Simulation summary

* tetragonal MgZr4C4O in I4/m: r2SCAN heat of formation -1.2 eV per atom
* monoclinic W6O15N in Pm, wavelength: 555, thickness: 200: PBEsol minimum plasma frequency over polarization directions 0.96 eV, intermediate-to-maximum principal plasma frequency ratio 0.69, transparency bandwidth above the lowest plasmon energy 0.74 eV, power reflection coefficient at 555 nm 19 %, LSPR quality factor −ε′/ε″ (λ = 555 nm) 0.00, CIELAB lightness 51
* hexagonal ordered MgTe0.5S0.5 in P6_3/mmc: r²SCAN+rVV10 calculated Kane energy at the minimum direct band gap 0.50 eV
* half-Heusler TiPtSn: r2SCAN heat of formation -0.9 eV per atom
* Nb3Bi in Pm-3n: Meep, on r²SCAN contrast for dense lines and spaces on the mask 93.7 %, best focus (BF) difference between two pitches on the photomask 7.3 nm
* monoclinic aluminium orthoborate (AlBO3) in Cc: HSE06 calculated energy band gap 7.5 eV
* Li2MgZnAs2 in P-4m2: r2SCAN magnetic moment per atom 0.0 μB per atom
* Fe5Te4 in P4mm, double counting: fixed, bands: r2scan, kelvin: 600: r²SCAN+DMFT at 600 K with a fixed double counting, paramagnetic, with an assumed rate for phonons DMFT-calculated specific electrical resistance at 600 K 340 micro-ohm cm, paramagnetic DMFT Seebeck coefficient at 600 K -16 uV/K
* orthorhombic Sc3ZnAl7Ge in Cmcm: phonons alone in r²SCAN, at 300 K r2SCAN electron mean free path at 300 K 13.4 nm
* ScIn17N18 in R3m: r²SCAN+rVV10 theoretical density 6.74 g/cm³, energy above the convex hull of competing phases 20 meV/atom, atomization energy per atom 4.01 eV per atom
* triclinic CsLiBe2I3BrCl2 in P1: DD-RSH-CAM with spin-orbit coupling calculated energy band gap 6.6 eV
* hexagonal Ta2Mo4C3N3 in P-62m: r2SCAN cell volume per atom 10 Å3/atom
* Mg2GeS4 in Pnma: r2SCAN bulk modulus K 58 GPa
* rhombohedral CaLa2Si2S2 in R-3m: r2SCAN energy above the convex hull of competing phases -5 meV/atom, electronic DOS g(EF) 0.24 per eV per atom
* tetragonal InPCl8 in I-4, gap: G0W0: G0W0 from r²SCAN calculated minimum direct G0W0 band gap without excitonic effects 6.59 eV
* PrNi2AlSi2 in Cmmm: r2SCAN bulk modulus K 139 GPa
* 15R-ZnS in R3m: r²SCAN+rVV10 heat of formation -1.0 eV per atom; vs experimental value: ZnS (sphalerite, F-43m): formation enthalpy -206 kJ/mol, or -1.068 eV/atom (298 K)
* Hg2As3P in P212121: r2SCAN heat of formation 0.0 eV per atom
* tetragonal SrBe(CN2)2 in I4/mcm: r²SCANh calculated direct band gap 4.40 eV, calculated fundamental gap including spin–orbit effects 3.74 eV, theoretical density 2.99 g/cm³, energy above the convex hull of competing phases 34 meV/atom
* monoclinic LuMgHgAuS4 in P2/m: HSEsol calculated direct band gap 2.67 eV, calculated fundamental gap including spin–orbit effects 2.21 eV, theoretical density 6.25 g/cm³, energy above the convex hull of competing phases 53 meV/atom
* Ti3SiC3 in P63mc: r2SCAN rigidity modulus 120 GPa, Young modulus 304 GPa
* monoclinic InSn2SbO8 in C2/c: TASK calculated min. direct gap minus Eg (TASK mGGA) 0.00 eV
* rhombohedral MgSi2P2Cl2 in R-3m, temperature: 300, mass of: Cl, mass: 79.9: Boltzmann equation in r²SCAN+rVV10, with Cl's mass set to 79.9 relative coherence contribution to the lattice thermal conductivity at 300 K (BTE, r2SCAN, one element's mass changed) 0.00 %, four-phonon contribution to the total scattering rate of heat-carrying phonons at 300 K with one element's mass modified (BTE, r2SCAN) 12.0 %, κ-weighted median phonon MFP at 300 K with mass substitution on one element (Boltzmann transport, r2SCAN meta-GGA) 69.6 nm, BTE-calculated LTC along the a axis at 300 K using r2SCAN with one element assigned a different mass 33.14 W/(m·K), b-axis lattice thermal conductivity at 300 K (BTE, r2SCAN) with the atomic mass of one element changed 33.14 W/(m·K), lattice thermal conductivity along the c axis at 300 K (BTE, r2SCAN, one element's mass modified) 0.79 W/(m·K)
* 10H-carborundum in P3m1, (10-10) face: r2SCAN (remark: may be polar) surface energy 3.5 J/m²; vs experimental value: SiC (hexagonal, P63mc): mean surface energy 3 J/m²
* BiMgCdAlTe2 in P3m1, start: r²SCAN, carriers: holes: G0W0 from r²SCAN, with spin-orbit coupling where it matters, at 300 K G0W0 hole density-of-states effective mass 0.32 m_0
* Mg2SeS in I-42d: HSE06 calculated energy band gap 4.0 eV
* monoclinic Y5Mo2O12 in C2: r²SCAN+U (remark: without scattering by spins) a-axis lattice thermal conductivity κ_lat at 300 K (r2SCAN+U, phonon BTE) 2.23 W/(m·K), r2SCAN+U phonon thermal conductivity in the b direction at 300 K from the Boltzmann transport equation 1.74 W/(m·K), κL along c at 300 K (r2SCAN+U, phonon BTE) 1.92 W/(m·K), maximum directional κL at 300 K from the r2SCAN+U phonon Boltzmann transport equation 2.23 W/(m·K), average lattice thermal conductivity of the isotopically pure crystal at 300 K (BTE, r2SCAN+U) 1.96 W/(m·K)
* LiAlWSiN4 in R3m: r2SCAN bulk modulus K 185 GPa
* hexagonal vanadium(II) sulfide (VS) in P6_3/mmc, temperature: 300: r2SCAN fractional four-phonon contribution to the inverse lifetime of heat-carrying phonons at 300 K from Boltzmann transport theory at the r2SCAN level 5.0 %, mean free path above which phonons carry half of the heat at 300 K (Boltzmann transport, r²SCAN) 63.3 nm, r2SCAN isotope effect P = (κ_pure − κ_nat)/κ_nat on the lattice thermal conductivity at 300 K 0.4 %
* rhombohedral Tm3Lu5O12 in R-3: HSE06 heat of formation -3.7 eV per atom
* wurtzite gallium(III) nitride in P6_3mc: a model fitted to full electron-phonon transport (PBEsol, on bands fitted to HSE06's, with spin-orbit coupling) maximum p-type power factor (direction-averaged, from a model fitted to full matrix elements) 29 μW/(cm K²)
* GeN2S2O8F6 in P21/c: rev-vdW-DF2 theoretical density 2.70 g/cm³, energy above the convex hull of competing phases -11 meV/atom